Calculations on Hf2TiVO8 (space group Cm) (-2.25% axial strain in the [001] direction) with PBE+U (remark: doubtful) yield a hole mass (harmonic mean over directions) of 5.744 m_e.
Calculations on In4GaAlN6 (space group P3m1) with PW91 (remark: doubtful: the gap is so narrow that the bands may be inverted) yield a hole mass (harmonic mean over directions) of 0.143 m_e.
With BLYP, we obtain for Cd3HgZn2Te6 (space group P3m1) (pressurized to 3 GPa) a hole mass (harmonic mean over directions) of 0.175 m_e.
With r²SCAN, we obtain for ordered Cd0.5Zn0.5S (space group Ima2) (-4.5% equibiaxial strain in (100), other strain components zero) a hole mass (harmonic mean over directions) of 0.442 m_e, an energy relative to the unstrained cell of 49.99 meV/atom and a mean in-plane stress, positive in tension of -8.323 GPa.
With PBEsol, we obtain for zinc silicon nitride (space group P3m1) a hole mass (harmonic mean over directions) of 0.635 m_e, a shear modulus (Hill average) of 94.42 GPa, a Young's modulus (Hill average) of 242.2 GPa, an elastic constant C11 of 321.0 GPa and an elastic constant C12 of 127.2 GPa.
With GFN1-xTB (tight binding), we obtain for ordered MoS0.5Se1.5 (space group Pmn21) (-1.6% (001) biaxial strain) (remark: doubtful: it relaxed to a cell whose proportions differ from the given one's by over 8%) a hole mass (harmonic mean over directions) of 1.484 m_e, an energy relative to the unstrained cell of 5.151 meV/atom and a mean in-plane stress, positive in tension of -2.702 GPa.
With GFN1-xTB (tight binding), we obtain for WSSe (space group P-6m2) a hole mass (harmonic mean over directions) of 1.162 m_e.
With PBEsol, we obtain for GaAl2B3N6 (space group Cm) (+3% axial strain in the [100] direction) a hole mass (harmonic mean over directions) of 0.796 m_e, an energy relative to the unstrained cell of 8.198 meV/atom and a uniaxial stress, positive in tension of 9.400 GPa.
Calculations on RbAu3S2 (space group C2/m) (-0.75% axial strain in the [010] direction) with r²SCAN (remark: doubtful) yield a hole mass (harmonic mean over directions) of 0.412 m_e.
With LDA, we obtain for Ga2AlN3 (space group P3m1) (shear strain of +6.75% between the [1-100] and [0001] directions) a hole mass (harmonic mean over directions) of 0.458 m_e.
Calculations on ordered Si0.5Ge0.5 (space group Pm) (-0.8% axial strain in the [010] direction) with PBE (remark: doubtful: the gap is so narrow that the bands may be inverted) yield a hole mass (harmonic mean over directions) of 0.141 m_e.
With LDA, we obtain for Sn8SSe5Te2 (space group Pm) a hole mass (harmonic mean over directions) of 0.250 m_e.
With PBEsol, we obtain for Sn4S5Se3 (space group Cm) (remark: doubtful) a hole mass (harmonic mean over directions) of 0.834 m_e.
With PBE+D3(BJ), we obtain for ordered In0.75Ga0.25S (space group Cm) (same cell size and shape as In3GaSe4) a hole mass (harmonic mean over directions) of 0.294 m_e.
With PBEsol, we obtain for Mg3CdF8 (space group Cmmm) (+3% uniaxial strain along [100]) (remark: doubtful) a hole mass (harmonic mean over directions) of 1.576 m_e.
With LDA, we obtain for Al2NP (space group P-6m2) a hole mass (harmonic mean over directions) of 1.167 m_e.